Computed values

Crystal  Space group  Case  Method  Average volume per atom [Å^3/atom]
Al₂Ga₃N₆Sc  Cm, monoclinic  -0.75% strain applied along the [100] axis  DFT-PBE  11.8